Simulation summary

We ran DFT-HSE06 on I4 Mo1 O1 Tl1 in C2, monoclinic (remark: not the ground state) and found that its computed band gap is 0.9 eV.